Relaxed structures from a DFT study of these cases:
- P on Si's site with added H near the interface of SiO2 on Si(001) (model 3)
- P on Si's site near the interface of SiO2 on Si(001) (model 3)

They can include metastable forms and reference structures, such as a clean host or a free molecule. Learned potentials proposed many of the starting structures, and made any amorphous part.

A periodic cell (H7O69PSi132, charge +2), relaxed in r2SCAN:
209
Lattice="10.8886 0 0 0 10.8886 0 0.5359 0.1607 30.0152" pbc="T T T"
O 2.815 8.207 0.144
O 8.324 2.72 0.242
Si 4.41 4.117 0.632
Si 1.659 7.116 0.595
Si 3.936 9.328 0.618
Si 1.298 1.305 0.709
Si 9.148 9.114 0.748
Si 7.257 1.576 0.773
Si 9.438 3.793 0.821
Si 7.46 7.394 0.767
Si 2.825 5.426 1.84
Si 5.583 8.227 1.939
Si 2.841 0.053 1.965
Si 8.333 5.537 1.966
Si 0.1 8.224 1.969
Si 5.686 2.787 2.059
Si 8.31 10.861 2.099
Si 0.052 2.638 2.167
Si 4.236 1.404 3.329
Si 1.496 4.106 3.317
Si 4.227 6.781 3.257
Si 1.466 9.589 3.343
Si 6.993 4.185 3.399
Si 9.722 6.809 3.378
Si 6.847 9.583 3.408
Si 9.64 1.289 3.516
Si 2.862 8.175 4.632
Si 2.865 2.76 4.692
Si 0.174 5.453 4.737
Si 5.567 5.492 4.721
Si 8.287 8.188 4.692
Si 5.542 0.062 4.766
Si 8.303 2.761 4.758
Si 0.156 10.87 4.815
Si 1.513 1.398 6.094
Si 6.925 1.416 6.109
Si 4.218 4.12 6.076
Si 9.691 4.098 6.101
Si 1.53 6.84 6.064
Si 6.937 6.845 6.088
Si 4.182 9.54 6.062
Si 9.639 9.52 6.109
Si 2.873 5.486 7.448
Si 8.309 5.464 7.432
Si 0.141 8.17 7.434
Si 5.565 8.212 7.441
Si 2.85 10.908 7.444
Si 0.149 2.74 7.469
Si 5.573 2.773 7.454
Si 8.296 10.925 7.452
Si 4.212 1.401 8.786
Si 9.66 1.384 8.834
Si 1.517 4.11 8.806
Si 6.953 4.116 8.816
Si 4.225 6.849 8.831
Si 9.68 6.811 8.795
Si 1.479 9.55 8.802
Si 6.918 9.579 8.809
Si 8.297 8.182 10.114
Si 5.558 0.075 10.162
Si 2.882 2.756 10.167
Si 8.299 2.755 10.201
Si 5.607 5.483 10.175
Si 11.038 5.451 10.16
Si 2.841 8.215 10.186
Si 11.026 10.901 10.183
Si 1.524 1.389 11.515
Si 4.256 4.119 11.537
Si 9.69 4.115 11.549
Si 1.501 6.799 11.535
Si 6.978 6.842 11.529
Si 9.629 9.517 11.496
Si 4.191 9.629 11.526
Si 6.891 1.42 11.565
Si 10.948 8.111 12.85
Si 5.59 8.254 12.797
Si 8.244 10.868 12.83
Si 11.07 2.738 12.866
Si 2.915 5.467 12.901
Si 8.342 5.489 12.922
Si 2.854 0.084 12.954
Si 5.571 2.813 12.993
Si 9.621 1.35 14.09
Si 1.417 9.484 14.116
Si 1.563 4.085 14.246
Si 4.283 6.944 14.194
Si 7.013 4.183 14.346
Si 6.877 9.548 14.253
Si 4.196 1.478 14.391
Si 9.672 6.794 14.378
Si 10.89 10.781 15.408
Si 2.789 8.208 15.498
Si 8.411 2.714 15.556
Si 11.121 5.393 15.648
Si 5.752 5.763 15.634
Si 5.605 10.97 15.65
Si 8.256 8.231 15.672
Si 3.031 3.029 15.795
O 1.104 0.86 16.155
Si 10.141 3.639 16.846
Si 4.014 9.679 16.81
Si 7.272 1.198 16.919
Si 4.205 4.695 16.913
Si 1.795 6.623 16.913
Si 9.394 9.805 16.956
Si 0.848 1.989 17.291
O 2.35 2.633 17.294
P 6.91 7.112 17.263
O 8.322 10.943 17.476
O 3.108 5.793 17.557
H 3.211 10.502 17.759
O 6.693 2.037 18.2
H 9.744 4.006 18.221
O 4.98 4.106 18.218
O 1.074 7.276 18.223
Si 5.4 8.547 18.232
O 9.978 9.054 18.296
O 0.335 1.17 18.587
O 7.524 4.5 18.845
Si 6.28 3.43 18.891
O 9.519 6.487 18.852
H 3.977 6.79 18.974
Si 10.605 7.718 18.97
Si 8.004 6.013 19.143
O 6.038 9.62 19.26
O 4.589 7.442 19.409
Si 10.926 1.128 20.173
O 5.859 3.133 20.398
O 9.329 1.035 20.497
O 10.998 8.044 20.494
O 4.772 0.747 20.692
O 7.718 6.335 20.701
Si 5.68 10.314 20.71
O 0.666 2.475 20.767
O 0.722 10.66 20.755
O 3.275 2.847 21.015
Si 4.761 2.288 21.237
Si 4.461 7.599 21.169
O 2.96 7.128 21.414
O 4.807 9.135 21.434
O 7.071 10.679 21.386
O 1.585 4.824 21.453
Si 10.965 9.351 21.464
Si 1.81 3.207 21.63
Si 8.613 0.154 21.672
O 5.504 6.624 21.849
O 9.402 9.637 21.774
Si 7.006 6.081 22.168
Si 2.296 5.952 22.358
O 6.976 4.526 22.598
O 5.269 2.45 22.762
O 0.879 9.063 22.821
O 8.708 0.965 23.043
O 1.626 2.683 23.135
O 3.518 5.223 23.111
O 7.636 6.96 23.354
O 1.337 6.596 23.462
Si 6.229 3.465 23.606
H 2.04 3.124 23.886
Si 0.653 7.966 23.996
O 9.983 7.672 24.155
Si 8.107 1.198 24.525
O 7.249 2.571 24.464
O 5.356 4.333 24.648
Si 3.941 5.099 24.67
Si 8.554 7.196 24.692
O 7.188 10.801 24.922
O 2.759 4.196 25.311
O 4.079 6.567 25.308
O 1.278 8.477 25.369
O 9.359 1.411 25.515
O 8.689 5.794 25.495
O 7.971 8.37 25.643
O 5.451 8.821 25.715
H 2.753 10.502 25.74
Si 6.892 9.553 25.93
O 0.771 2.697 26.163
Si 4.558 7.654 26.425
Si 2.112 9.38 26.435
Si 10.173 2.229 26.647
Si 2.05 3.564 26.631
O 9.349 3.595 26.961
Si 8.972 5.176 26.978
O 3.253 8.381 27.048
O 3.139 2.609 27.335
O 5.301 4.153 27.412
O 6.946 10.173 27.427
O 5.418 6.828 27.526
O 1.66 4.79 27.595
O 10.204 6.02 27.638
O 1.108 9.959 27.56
O 5.402 1.445 27.727
O 7.619 5.361 27.832
O 10.366 1.191 27.88
Si 4.591 2.813 28.014
Si 6.035 5.44 28.103
Si 6.166 0.229 28.494
Si 0.584 5.539 28.542
Si 11.036 10.77 28.582
O 9.926 9.75 29.186
O 1.367 6.745 29.281
H 7.711 7.315 29.349
O 5.1 10.191 29.29
O 7.222 0.922 29.492
O 4.44 3.105 29.601
O 10.895 4.464 29.591
H 2.353 2.411 29.732
O 5.773 5.359 29.706
O 0.975 0.346 29.886

A periodic cell (H7O69PSi132, charge +2), relaxed in r2SCAN:
209
Lattice="10.8886 0 0 0 10.8886 0 0.5359 0.1607 30.0152" pbc="T T T"
O 2.812 8.195 0.15
O 8.32 2.706 0.242
Si 4.401 4.107 0.627
Si 1.657 7.103 0.598
Si 3.933 9.317 0.619
Si 1.29 1.289 0.711
Si 9.138 9.099 0.742
Si 7.251 1.563 0.768
Si 9.433 3.779 0.82
Si 7.451 7.379 0.763
Si 2.82 5.414 1.841
Si 5.578 8.213 1.938
Si 2.835 0.039 1.963
Si 8.323 5.522 1.961
Si 0.091 8.209 1.964
Si 5.676 2.771 2.051
Si 8.302 10.846 2.095
Si 0.048 2.627 2.166
Si 4.229 1.388 3.325
Si 1.49 4.092 3.317
Si 4.222 6.766 3.256
Si 1.457 9.572 3.338
Si 6.984 4.168 3.392
Si 9.714 6.792 3.372
Si 6.84 9.568 3.406
Si 9.634 1.272 3.51
Si 2.852 8.157 4.627
Si 2.856 2.742 4.687
Si 0.163 5.436 4.732
Si 5.559 5.473 4.716
Si 8.278 8.169 4.687
Si 5.532 0.044 4.761
Si 8.294 2.742 4.751
Si 0.147 10.852 4.809
Si 1.504 1.379 6.088
Si 6.916 1.397 6.102
Si 4.21 4.1 6.069
Si 9.681 4.078 6.094
Si 1.52 6.821 6.058
Si 6.928 6.825 6.082
Si 4.172 9.521 6.057
Si 9.63 9.5 6.102
Si 5.563 2.752 7.447
Si 8.297 5.441 7.427
Si 2.861 5.463 7.438
Si 11.018 8.15 7.428
Si 5.554 8.189 7.434
Si 2.839 10.887 7.438
Si 8.285 10.903 7.443
Si 0.138 2.718 7.461
Si 4.201 1.38 8.778
Si 9.649 1.361 8.825
Si 1.505 4.086 8.797
Si 6.941 4.093 8.811
Si 4.211 6.824 8.82
Si 9.669 6.789 8.787
Si 1.467 9.527 8.796
Si 6.908 9.557 8.8
Si 11.027 5.427 10.149
Si 8.283 8.157 10.105
Si 2.868 2.731 10.159
Si 8.287 2.728 10.192
Si 5.587 5.456 10.167
Si 2.829 8.187 10.175
Si 5.545 10.94 10.151
Si 11.011 10.878 10.175
Si 1.512 1.36 11.507
Si 4.237 4.091 11.533
Si 9.678 4.09 11.535
Si 1.489 6.773 11.526
Si 6.956 6.82 11.515
Si 9.616 9.49 11.487
Si 4.181 9.601 11.51
Si 6.878 1.393 11.557
Si 10.938 8.087 12.838
Si 5.575 8.232 12.791
Si 8.223 10.833 12.822
Si 11.061 2.718 12.853
Si 2.9 5.445 12.899
Si 8.318 5.46 12.897
Si 2.841 10.932 12.938
Si 5.549 2.776 12.985
Si 9.614 1.317 14.062
Si 1.417 9.443 14.114
Si 1.552 4.056 14.244
Si 4.262 6.934 14.189
Si 6.983 4.167 14.326
Si 9.636 6.771 14.343
Si 6.857 9.52 14.26
Si 4.187 1.417 14.378
Si 10.881 10.749 15.38
Si 8.364 2.665 15.514
Si 2.781 8.18 15.521
Si 11.089 5.399 15.613
Si 5.735 5.757 15.622
Si 8.242 8.192 15.667
Si 5.559 10.905 15.674
Si 3.043 2.974 15.766
O 1.086 0.824 16.144
Si 10.142 3.587 16.735
Si 7.253 1.138 16.895
Si 4.189 4.661 16.872
Si 1.77 6.576 16.907
Si 4.001 9.611 16.882
Si 9.393 9.773 16.923
Si 0.854 1.959 17.27
O 2.353 2.594 17.27
P 6.859 7.142 17.263
O 8.332 10.918 17.448
O 3.001 5.633 17.455
H 3.151 10.495 17.728
O 6.757 2.012 18.21
H 9.765 3.914 18.17
O 5.038 4.103 18.164
O 1.052 7.216 18.222
O 9.994 9.045 18.263
H 8.496 4.018 18.443
Si 5.344 8.534 18.41
O 11.188 1.2 18.575
O 7.637 4.447 18.805
Si 6.239 3.36 18.879
O 9.493 6.513 18.895
Si 10.62 7.729 18.972
Si 7.946 6.152 19.123
O 6.016 9.794 19.215
O 4.837 7.471 19.542
Si 10.94 1.212 20.175
O 5.887 3.179 20.405
O 9.347 1.166 20.524
O 11.01 8.105 20.481
O 4.734 0.832 20.683
O 0.709 2.58 20.687
O 7.588 6.285 20.668
Si 5.673 10.408 20.702
O 0.718 10.74 20.757
O 3.296 2.974 21
Si 4.549 7.675 21.153
Si 4.748 2.353 21.252
O 7.064 10.852 21.348
O 1.597 4.945 21.418
O 3.03 7.241 21.448
Si 10.948 9.421 21.442
O 4.871 9.232 21.482
Si 1.818 3.332 21.589
Si 8.611 0.244 21.659
O 9.371 9.705 21.689
O 5.516 6.745 22.036
Si 6.983 6.116 22.215
Si 2.342 6.059 22.332
O 6.961 4.557 22.636
O 5.257 2.494 22.77
O 0.828 9.147 22.815
O 8.73 0.984 23.069
O 1.592 2.78 23.079
O 3.505 5.248 23.107
O 7.786 6.963 23.314
O 1.37 6.686 23.444
Si 6.214 3.493 23.636
H 1.988 3.209 23.847
Si 0.699 8.048 23.999
O 10.05 7.731 24.273
Si 8.094 1.204 24.538
O 7.231 2.577 24.476
O 5.331 4.351 24.673
Si 3.913 5.118 24.666
Si 8.607 7.211 24.708
O 7.175 10.802 24.916
O 2.729 4.203 25.295
O 4.041 6.572 25.335
O 1.391 8.599 25.321
O 9.331 1.41 25.546
O 8.708 5.801 25.504
O 7.955 8.366 25.637
O 5.439 8.816 25.713
Si 6.879 9.55 25.921
H 2.848 10.592 25.878
O 0.762 2.682 26.158
Si 4.55 7.654 26.438
Si 2.167 9.437 26.473
Si 2.039 3.559 26.617
Si 10.166 2.227 26.662
O 9.356 3.601 26.976
Si 8.975 5.181 26.987
O 3.268 8.396 27.09
O 3.137 2.61 27.316
O 5.307 4.145 27.416
O 6.936 10.169 27.42
O 5.419 6.824 27.529
O 1.647 4.776 27.591
O 1.108 9.963 27.576
O 5.39 1.438 27.731
O 10.201 6.026 27.658
O 7.618 5.359 27.835
O 10.366 1.195 27.898
Si 4.583 2.81 28.009
Si 6.034 5.435 28.104
Si 6.158 0.22 28.49
Si 0.583 5.529 28.546
Si 11.026 10.765 28.593
O 9.912 9.738 29.181
O 1.374 6.729 29.284
H 7.699 7.304 29.345
O 5.097 10.182 29.292
O 7.218 0.912 29.485
O 4.418 3.103 29.595
O 10.897 4.453 29.597
H 2.34 2.378 29.715
O 5.769 5.35 29.708
O 0.948 0.326 29.914

A periodic cell (H7O69PSi132, charge +2), relaxed in r2SCAN:
209
Lattice="10.8886 0 0 0 10.8886 0 0.5359 0.1607 30.0152" pbc="T T T"
O 2.82 8.204 0.149
O 8.33 2.715 0.24
Si 4.412 4.117 0.627
Si 1.666 7.112 0.599
Si 3.942 9.325 0.62
Si 1.301 1.299 0.713
Si 9.149 9.111 0.741
Si 7.261 1.573 0.769
Si 9.445 3.787 0.818
Si 7.46 7.39 0.761
Si 2.828 5.421 1.841
Si 5.586 8.22 1.937
Si 2.844 0.047 1.965
Si 8.333 5.531 1.959
Si 0.099 8.219 1.965
Si 5.687 2.783 2.053
Si 8.309 10.855 2.095
Si 0.054 2.632 2.167
Si 4.237 1.399 3.325
Si 1.496 4.099 3.315
Si 4.228 6.774 3.256
Si 1.464 9.582 3.34
Si 6.993 4.179 3.393
Si 9.721 6.802 3.371
Si 6.847 9.576 3.405
Si 9.64 1.281 3.513
Si 2.858 8.165 4.629
Si 2.862 2.75 4.687
Si 0.168 5.444 4.731
Si 5.565 5.481 4.718
Si 8.284 8.177 4.686
Si 5.538 0.052 4.761
Si 8.299 2.751 4.754
Si 0.152 10.859 4.812
Si 1.51 1.388 6.089
Si 6.92 1.405 6.104
Si 4.214 4.107 6.069
Si 9.687 4.088 6.095
Si 1.524 6.828 6.058
Si 6.934 6.835 6.083
Si 4.178 9.53 6.058
Si 9.633 9.507 6.103
Si 5.564 2.758 7.448
Si 2.863 5.469 7.439
Si 8.302 5.451 7.428
Si 0.132 8.155 7.429
Si 5.558 8.198 7.435
Si 2.842 10.895 7.439
Si 8.288 10.909 7.444
Si 0.142 2.727 7.462
Si 4.202 1.386 8.783
Si 9.652 1.369 8.823
Si 1.509 4.094 8.801
Si 6.943 4.1 8.807
Si 4.214 6.831 8.818
Si 9.671 6.797 8.793
Si 1.468 9.534 8.794
Si 6.91 9.565 8.804
Si 8.285 8.166 10.112
Si 5.546 0.056 10.157
Si 2.869 2.738 10.165
Si 8.286 2.733 10.188
Si 11.027 5.432 10.155
Si 5.591 5.463 10.164
Si 2.829 8.193 10.17
Si 11.012 10.885 10.172
Si 1.51 1.364 11.508
Si 4.246 4.098 11.533
Si 9.672 4.091 11.536
Si 1.494 6.781 11.525
Si 6.955 6.824 11.517
Si 9.617 9.506 11.491
Si 4.177 9.601 11.511
Si 6.879 1.403 11.559
Si 10.944 8.1 12.834
Si 5.567 8.229 12.793
Si 8.223 10.848 12.83
Si 11.048 2.711 12.854
Si 2.907 5.452 12.894
Si 8.311 5.459 12.899
Si 2.841 10.937 12.938
Si 5.556 2.786 12.992
Si 9.599 1.33 14.094
Si 1.416 9.453 14.12
Si 1.555 4.052 14.216
Si 4.269 6.924 14.205
Si 6.843 9.532 14.25
Si 6.987 4.172 14.348
Si 9.641 6.777 14.325
Si 4.19 1.42 14.373
Si 10.88 10.754 15.396
Si 2.794 8.197 15.52
Si 8.368 2.688 15.563
Si 11.098 5.395 15.576
Si 8.235 8.198 15.634
Si 3.036 2.979 15.741
Si 5.738 5.75 15.658
Si 5.57 10.925 15.678
O 1.071 0.844 16.151
Si 10.147 3.63 16.774
Si 7.247 1.157 16.939
Si 4.18 4.634 16.886
Si 1.783 6.569 16.863
Si 4.013 9.627 16.881
Si 9.364 9.768 16.909
Si 0.852 1.986 17.275
O 2.356 2.607 17.253
P 6.878 7.167 17.261
O 2.99 5.627 17.445
O 8.322 10.909 17.461
H 3.155 10.502 17.73
O 6.723 1.992 18.243
O 4.938 3.984 18.166
H 9.788 4.039 18.181
O 1.031 7.171 18.206
O 9.891 8.954 18.261
Si 5.355 8.544 18.405
H 9.963 5.513 18.519
O 11.2 1.208 18.58
O 7.464 4.497 18.814
Si 6.238 3.384 18.886
O 9.536 6.343 18.88
Si 10.653 7.743 18.967
Si 7.807 6.031 19.124
O 6.01 9.796 19.229
O 4.849 7.456 19.518
Si 10.926 1.193 20.173
O 5.847 3.159 20.409
O 9.334 1.12 20.512
O 10.977 8.072 20.486
O 4.717 0.802 20.737
O 0.68 2.55 20.729
O 7.69 6.376 20.681
Si 5.664 10.389 20.725
O 0.703 10.702 20.728
O 3.268 2.927 21.046
Si 4.557 7.641 21.131
Si 4.74 2.338 21.268
O 1.588 4.92 21.425
O 3.037 7.2 21.421
O 7.056 10.817 21.38
O 4.87 9.192 21.484
Si 10.938 9.407 21.453
Si 1.797 3.303 21.622
Si 8.603 0.222 21.666
O 9.367 9.681 21.711
O 5.533 6.697 21.988
Si 7.02 6.126 22.202
Si 2.351 6.032 22.327
O 7.011 4.56 22.605
O 5.266 2.508 22.784
O 0.846 9.124 22.803
O 8.748 0.976 23.065
O 1.551 2.785 23.121
O 3.516 5.229 23.103
O 7.768 6.981 23.332
O 1.389 6.673 23.44
Si 6.248 3.509 23.614
H 1.985 3.201 23.875
Si 0.711 8.03 23.996
O 10.059 7.715 24.251
Si 8.115 1.216 24.533
O 7.263 2.594 24.46
O 5.382 4.389 24.652
Si 3.946 5.122 24.659
Si 8.613 7.22 24.712
O 7.191 10.82 24.924
O 2.777 4.2 25.306
O 4.058 6.585 25.314
O 1.392 8.589 25.319
O 9.357 1.421 25.537
O 8.714 5.811 25.51
O 7.986 8.387 25.642
O 5.464 8.823 25.707
Si 6.9 9.563 25.924
H 2.845 10.59 25.854
O 0.782 2.7 26.155
Si 4.569 7.661 26.423
Si 2.175 9.436 26.462
Si 2.061 3.57 26.621
Si 10.187 2.238 26.656
O 9.372 3.608 26.974
Si 8.986 5.186 26.989
O 3.285 8.403 27.074
O 3.143 2.613 27.334
O 5.314 4.148 27.412
O 6.949 10.175 27.425
O 5.432 6.825 27.516
O 1.663 4.793 27.586
O 1.121 9.962 27.57
O 5.401 1.442 27.729
O 10.21 6.032 27.66
O 7.628 5.358 27.838
O 10.388 1.202 27.89
Si 4.595 2.813 28.013
Si 6.043 5.439 28.1
Si 6.169 0.227 28.492
Si 0.595 5.537 28.545
Si 11.044 10.772 28.587
O 9.927 9.751 29.181
O 1.382 6.739 29.285
H 7.707 7.314 29.343
O 5.107 10.19 29.294
O 7.227 0.921 29.488
O 4.439 3.106 29.6
O 10.912 4.457 29.595
H 2.354 2.398 29.728
O 5.773 5.361 29.703
O 0.971 0.336 29.903

A periodic cell (H7O69PSi132, charge +2), relaxed in r2SCAN:
209
Lattice="10.8886 0 0 0 10.8886 0 0.5359 0.1607 30.0152" pbc="T T T"
O 8.323 2.711 0.242
O 2.817 8.2 0.153
Si 4.406 4.108 0.625
Si 1.664 7.107 0.604
Si 3.939 9.32 0.623
Si 1.298 1.291 0.714
Si 9.144 9.103 0.744
Si 7.256 1.566 0.77
Si 9.437 3.783 0.823
Si 7.454 7.384 0.766
Si 2.825 5.415 1.843
Si 5.58 8.215 1.943
Si 2.84 0.042 1.969
Si 8.325 5.525 1.964
Si 0.094 8.211 1.969
Si 5.678 2.773 2.053
Si 8.304 10.849 2.097
Si 0.048 2.625 2.168
Si 4.23 1.394 3.33
Si 1.489 4.094 3.317
Si 4.221 6.769 3.26
Si 1.457 9.577 3.343
Si 6.982 4.172 3.396
Si 9.713 6.797 3.376
Si 6.841 9.573 3.409
Si 9.633 1.276 3.515
Si 2.85 8.16 4.632
Si 2.853 2.746 4.691
Si 0.161 5.439 4.734
Si 5.555 5.476 4.722
Si 8.276 8.173 4.691
Si 5.53 0.047 4.766
Si 8.29 2.745 4.756
Si 0.143 10.855 4.815
Si 1.499 1.384 6.092
Si 6.91 1.401 6.109
Si 4.203 4.104 6.075
Si 9.676 4.083 6.098
Si 1.514 6.824 6.063
Si 6.924 6.831 6.086
Si 4.168 9.525 6.062
Si 9.623 9.505 6.109
Si 8.292 5.447 7.431
Si 2.852 5.466 7.445
Si 5.548 8.193 7.439
Si 11.01 8.153 7.433
Si 2.832 10.891 7.442
Si 11.02 2.723 7.466
Si 5.554 2.756 7.453
Si 8.274 10.905 7.452
Si 4.19 1.385 8.785
Si 9.638 1.367 8.828
Si 1.495 4.092 8.808
Si 6.932 4.1 8.812
Si 4.203 6.829 8.824
Si 9.659 6.794 8.795
Si 1.458 9.533 8.799
Si 6.895 9.559 8.813
Si 8.273 8.159 10.118
Si 2.858 2.736 10.17
Si 8.275 2.735 10.193
Si 11.012 5.432 10.161
Si 5.578 5.461 10.171
Si 2.817 8.192 10.177
Si 5.526 10.941 10.163
Si 10.999 10.883 10.176
Si 1.492 1.367 11.511
Si 4.231 4.099 11.54
Si 9.658 4.095 11.545
Si 1.481 6.781 11.531
Si 6.944 6.819 11.527
Si 9.608 9.498 11.495
Si 4.155 9.603 11.525
Si 6.864 1.401 11.555
Si 10.928 8.091 12.846
Si 5.556 8.232 12.797
Si 8.211 10.848 12.82
Si 11.043 2.723 12.861
Si 2.889 5.45 12.902
Si 8.296 5.455 12.918
Si 5.543 2.78 12.991
Si 2.801 10.935 12.952
Si 9.585 1.333 14.076
Si 1.532 4.069 14.241
Si 4.253 6.929 14.2
Si 1.373 9.455 14.151
Si 6.844 9.535 14.247
Si 9.634 6.77 14.345
Si 4.152 1.434 14.365
Si 6.971 4.151 14.359
Si 10.825 10.774 15.421
Si 2.771 8.188 15.527
Si 8.399 2.689 15.565
Si 11.075 5.391 15.622
Si 5.712 5.74 15.644
Si 8.236 8.209 15.641
Si 5.549 10.941 15.646
Si 3.022 2.994 15.758
O 1.061 0.839 16.142
Si 10.129 3.635 16.838
Si 7.208 1.191 16.9
Si 4.156 4.658 16.907
Si 1.746 6.591 16.904
Si 4.012 9.633 16.871
Si 9.322 9.78 16.968
P 6.922 7.093 17.229
Si 0.839 1.985 17.266
O 2.353 2.588 17.262
O 2.974 5.655 17.473
O 8.127 10.821 17.559
H 3.21 10.465 17.814
O 6.671 2.008 18.216
O 4.94 4.037 18.19
H 9.739 3.992 18.217
O 1.023 7.285 18.191
Si 5.379 8.414 18.269
O 9.897 9.043 18.315
O 11.198 1.179 18.564
H 6.952 10.188 18.718
O 7.505 4.494 18.783
Si 6.26 3.432 18.871
O 9.503 6.477 18.876
Si 10.579 7.716 18.974
Si 7.982 5.998 19.134
O 6.183 9.751 19.193
O 4.885 7.48 19.493
Si 10.967 1.192 20.16
O 5.891 3.185 20.402
O 9.375 1.137 20.526
O 11 8.088 20.481
O 4.782 0.822 20.669
O 0.729 2.554 20.688
O 7.686 6.296 20.69
O 0.744 10.717 20.744
Si 5.713 10.424 20.758
O 3.304 2.926 21.024
Si 4.583 7.631 21.104
Si 4.781 2.365 21.243
O 7.126 10.814 21.337
O 1.629 4.925 21.402
O 3.065 7.213 21.402
O 4.901 9.206 21.393
Si 10.983 9.401 21.443
Si 1.828 3.311 21.594
Si 8.671 0.243 21.689
O 9.416 9.704 21.746
O 5.559 6.729 21.986
Si 7.036 6.105 22.197
Si 2.372 6.041 22.309
O 6.986 4.552 22.645
O 5.296 2.469 22.766
O 0.882 9.129 22.806
O 8.736 1.008 23.08
O 1.58 2.785 23.089
O 3.54 5.245 23.091
O 7.779 6.966 23.331
O 1.408 6.675 23.422
Si 6.234 3.487 23.637
H 1.97 3.223 23.856
Si 0.725 8.028 23.987
O 10.072 7.708 24.238
O 7.243 2.581 24.499
Si 8.107 1.212 24.558
O 5.336 4.333 24.67
Si 3.929 5.117 24.657
Si 8.628 7.21 24.705
O 7.193 10.802 24.918
O 2.732 4.221 25.288
O 4.066 6.574 25.319
O 1.399 8.569 25.323
O 8.729 5.803 25.508
O 9.349 1.408 25.559
O 7.999 8.377 25.638
O 5.473 8.806 25.706
Si 6.908 9.546 25.926
H 2.841 10.58 25.854
O 0.777 2.69 26.157
Si 4.573 7.651 26.43
Si 2.175 9.424 26.464
Si 2.054 3.568 26.614
Si 10.186 2.231 26.671
O 9.373 3.602 26.983
Si 8.993 5.183 26.991
O 3.291 8.397 27.077
O 3.158 2.617 27.3
O 5.333 4.14 27.414
O 6.95 10.167 27.423
O 5.434 6.818 27.524
O 1.663 4.776 27.599
O 1.119 9.951 27.57
O 5.4 1.433 27.729
O 10.219 6.029 27.658
O 7.636 5.364 27.839
O 10.394 1.197 27.903
Si 4.599 2.81 28.004
Si 6.052 5.433 28.106
Si 6.168 0.219 28.493
Si 0.597 5.53 28.552
Si 11.046 10.759 28.593
O 9.925 9.741 29.183
O 1.386 6.733 29.286
H 7.699 7.311 29.348
O 5.108 10.181 29.295
O 7.227 0.915 29.486
O 4.425 3.106 29.589
O 10.903 4.457 29.601
H 2.345 2.385 29.721
O 5.779 5.349 29.707
O 0.976 0.317 29.909
